Formula & Case & Functional & Remark & Result \\
\hline
α-cristobalite SiO2(101) surface with 4.9 single silanol groups per nm² & surface O atom (bonded to Si, and to Ga of the adsorbate; 0.3 Å below the adsorbate-free surface's top heavy atom) beside the adsorbed product of the step O-GaEt2* → O-GaHEt* + CH2=CH2 (earlier: GaEt3 binds at O-H and loses Et as C2H6), coverage 0.61 per nm² & PBEsol ΔSCF on r2SCAN+rVV10 geometries & its lab check passed, but had no case like this; the product may have lower forms & core-level O 1s binding energy (from the vacuum level of the adsorbate-free surface, calibrated to one measured line) 536.44 eV; core-level O 1s binding-energy shift (relative to the substrate's own line) -1.50 eV \\
amorphous Ta2O5 with 4.7 OH per nm² & surface O atom (bonded to H and 3 Ta; 2.6 Å below the adsorbate-free surface's top heavy atom) beside the adsorbed product of the step O-H* + O-Ta(NtBu)(NEt2)2* → (O)2Ta(NtBu)(NEt2)* + HNEt2 (earlier: Ta(NtBu)(NEt2)3 binds at O-H and loses NEt2 as HNEt2), coverage 0.79 per nm² & r2SCAN ΔSCF on r2SCAN+rVV10 geometries & its lab check passed, but had no case like this; one small patch, and a learned potential made the glass; the surface is metastable, as it has a lower form; the product may have lower forms & core-level O 1s binding energy (from the vacuum level of the adsorbate-free surface, calibrated to one measured line) 536.63 eV; core-level O 1s binding-energy shift (relative to the substrate's own line) 1.40 eV; initial-state part of the O 1s shift (relative to the substrate's own line) 0.55 eV; final-state (screening) part of the O 1s shift (relative to the substrate's own line) 0.85 eV \\
hydroxylated monoclinic HfO2(-111), with 2.3 terminal OH and 2.3 bridging OH per nm² & O atom (in C5O5W; bonded to C; O-C 1.15 Å) of the adsorbed product of the step W(CO)6 → W(CO)5* + CO, coverage 0.76 per nm² & r2SCAN ΔSCF on r2SCAN+rVV10 geometries & its lab check passed, but had no case like this; the product may have lower forms & core-level O 1s binding energy (from the vacuum level of the adsorbate-free surface, calibrated to one measured line) 537.63 eV; core-level O 1s binding-energy shift (relative to the substrate's own line) 2.43 eV; initial-state part of the O 1s shift (relative to the substrate's own line) 1.81 eV; final-state (screening) part of the O 1s shift (relative to the substrate's own line) 0.62 eV \\
hydroxylated monoclinic ZrO2(-111), with 4.5 bridging OH per nm² & surface O atom (bonded to Zr, and to Hf of the adsorbate; 0.7 Å above the adsorbate-free surface's top heavy atom; one of 2 alike) beside the adsorbed product of the step O-H* + O-HfCl3* → (O)2HfCl2* + HCl (earlier: HfCl4 binds at O-H and loses Cl as HCl), coverage 0.75 per nm² & PBEsol ΔSCF on r2SCAN+rVV10 geometries & its lab check passed, but had no case like this; the product may have lower forms & core-level O 1s binding energy (from the vacuum level of the adsorbate-free surface, calibrated to one measured line) 533.48 eV; core-level O 1s binding-energy shift (relative to the substrate's own line) -1.35 eV \\
β-Si3N4(0001) with 6.0 Si-H and 6.0 NH per nm² & O atom (in HO2; bonded to O, and to Si of the surface) of reacted O2 (turned into HO2 (with H from the slab, on Si)), coverage 0.67 per nm² & PBEsol ΔSCF on r2SCAN+rVV10 geometries & its lab check passed, but had no case like this; other products may be lower; less sure, as electrons probably drifted into a level that the hole pulls down & core-level O 1s binding energy (from the vacuum level of the adsorbate-free surface, calibrated to one measured line) 537.32 eV \\
pristine Cu2O (111) facet & surface O atom (bonded to 2 Cu, and to C of the adsorbate; 0.1 Å above the adsorbate-free surface's top heavy atom) beside intact adsorbed Mo(CO)6, coverage 0.81 per nm² & HSE06 ΔSCF on r2SCAN+rVV10 geometries & its lab check passed, but had no case like this; another termination may be more stable; the surface is metastable, as it has a lower form; partly dissociated, with a bond stretched by over 18%; includes a rearrangement of the slab; a bond of the surface opens; less sure, as electrons probably drifted into a level that the hole pulls down & core-level O 1s binding energy (from the vacuum level of the adsorbate-free surface, calibrated to one measured line) 537.01 eV; core-level O 1s binding-energy shift (relative to the substrate's own line) 1.34 eV \\
TiSi2(001) (Strukturbericht C54, clean surface) & O atom (bonded to 2 Si and Ti of the surface) of reacted W(CO)6 (split into C6O5W (on Si and Ti) and O (on Si and Ti)), coverage 0.64 per nm² & r2SCAN ΔSCF on r2SCAN+rVV10 geometries & its lab check passed, but had no case like this; the thin slab distorts; the surface is metastable, as it has a lower form; other products may be lower & core-level O 1s binding energy (from the Fermi level, calibrated to one measured line) 531.31 eV \\
β-Ga2O3 (010) surface without adsorbates & surface O atom (bonded to 2 Ga, and to Si of the adsorbate; 0.2 Å above the adsorbate-free surface's top heavy atom) beside reacted SiMe2(NMe2)2 (split into C4H12NSi (on Ga and O) and C2H6N (on Ga)), coverage 0.73 per nm² & r2SCAN ΔSCF on r2SCAN+rVV10 geometries & its lab check passed, but had no case like this; the surface is metastable, as it has a lower form; other products may be lower & core-level O 1s binding energy (from the vacuum level of the adsorbate-free surface, calibrated to one measured line) 537.55 eV; core-level O 1s binding-energy shift (relative to the substrate's own line) 1.21 eV; initial-state part of the O 1s shift (relative to the substrate's own line) 1.06 eV; final-state (screening) part of the O 1s shift (relative to the substrate's own line) 0.15 eV \\
Mo(110)/a-Al2O3/Mo(110) MIM structure with 6.2 added oxygen atoms per nm² & O atom (bonded to 3 Al at 1.76 to 1.83 Å; 2.5 Å from the defect's centre; 3.3 Å into the amorphous Al2O3 from the electrode's outer plane) at an O vacancy (3.7 Å into the amorphous Al2O3 from the electrode's outer plane) in a stack & LAK ΔSCF on r2SCAN geometries & atoms' shifts narrowly missed their lab check; one small model of the interface; the stack has a lower, rebuilt form; the oxide's binding energies are probably too high & core-level O 1s binding energy (from the Fermi level, calibrated to one measured line) 532.13 eV \\
hydroxylated wurtzite ZnO(0001), with 5.6 bridging OH per nm² & surface O atom (bonded to H and 2 Zn; accepting an H bond from O; 0.1 Å above the adsorbate-free surface's top heavy atom) beside the adsorbed product of the step O-H* + Ta(NMe2)5 → O-Ta(NMe2)4* + HNMe2, coverage 0.92 per nm² & HSE06 ΔSCF on r2SCAN+rVV10 geometries & its lab check passed, but had no case like this; the slab has an unscreened polarization field; the slab's own field lowers the top's lines by roughly 0.2 eV against the substrate's; the product may have lower forms & core-level O 1s binding energy (from the vacuum level of the adsorbate-free surface, calibrated to one measured line) 534.31 eV; core-level O 1s binding-energy shift (relative to the substrate's own line) 1.20 eV \\
uncovered (111) face of platinum & O atom (in OH; bonded to H, and to 2 Pt of the surface; donating an H bond to O) of reacted H2O2 (split into 2 × OH (on Pt)), coverage 0.94 per nm² & RPBE ΔSCF on r2SCAN+rVV10 geometries & other products may be lower & core-level O 1s binding energy (from the Fermi level, calibrated to one measured line) 529.94 eV \\
(0001)-oriented α-Al2O3 with its surface hydroxylated to 15.3 bridging OH per nm² & surface O atom (bonded to H and 2 Al, and to Al of the adsorbate; level with the adsorbate-free surface's top heavy atom; one of 2 alike) beside the adsorbed product of the step O-H* + Al(OiPr)3 → O-Al(OiPr)2* + iPrOH, coverage 0.73 per nm² & r2SCAN ΔSCF on r2SCAN+rVV10 geometries & its lab check passed, but had no case like this; the product may have lower forms & core-level O 1s binding energy (from the vacuum level of the adsorbate-free surface, calibrated to one measured line) 536.31 eV; core-level O 1s binding-energy shift (relative to the substrate's own line) 2.07 eV; initial-state part of the O 1s shift (relative to the substrate's own line) 1.45 eV; final-state (screening) part of the O 1s shift (relative to the substrate's own line) 0.62 eV \\
hydroxylated hexagonal La2O3(0001), with 10.0 OH per nm² & surface O atom (bonded to H and 3 La; 0.2 Å below the adsorbate-free surface's top heavy atom) beside reacted SiHCl3 (split into Cl2HSi (on O) and Cl (on La)), coverage 0.83 per nm² & HSE06 ΔSCF on r2SCAN+rVV10 geometries & its lab check passed, but had no case like this; one of several forms of this termination; the surface is metastable, as it has a lower form; other products may be lower; a little less sure, as it converged slowly & core-level O 1s binding energy (from the vacuum level of the adsorbate-free surface, calibrated to one measured line) 533.99 eV \\
amorphous ZrO2 film with TiN(001) top and bottom electrodes and 5.2 × 10¹⁴ cm⁻² of extra oxygen & O atom (bonded to 3 Zr at 2.07 to 2.23 Å; 0.6 Å from the defect's centre; 4.5 Å into the amorphous ZrO2 from the electrode's outer plane) at an O vacancy (3.9 Å into the amorphous ZrO2 from the electrode's outer plane) in a stack & PBEsol ΔSCF on r2SCAN geometries & atoms' shifts narrowly missed their lab check; one small model of the interface; includes a wider rearrangement of the stack; atoms move off their sites; the defect has rebonded away from its first site; the oxide's binding energies are probably too high & core-level O 1s binding energy (from the Fermi level, calibrated to one measured line) 530.43 eV \\
uncovered (111) face of copper & O atom (bonded to C and Sn, and to Cu of the surface; one of 2 alike) of intact adsorbed Sn(OMe)4, coverage 1.14 per nm² & PBEsol ΔSCF on r2SCAN+rVV10 geometries & its lab check passed, but had no case like this; partly dissociated, with a bond stretched by over 18% & core-level O 1s binding energy (from the Fermi level, calibrated to one measured line) 530.58 eV \\
GaN(10-10) fully covered with Ga-NH2 and N-H groups (one NH2 per top Ga, one H per top N) & O atom (in C5H7O2, which has no bond to the surface; bonded to C; accepting 3 H bonds from N; one of 2 alike) of reacted acetylacetone (enol) (split into C5H7O2 (with no bond to the surface) and H (on N)), coverage 1.01 per nm² & r2SCAN ΔSCF on r2SCAN+rVV10 geometries & its lab check passed, but had no case like this; other products may be lower & core-level O 1s binding energy (from the vacuum level of the adsorbate-free surface, calibrated to one measured line) 534.92 eV \\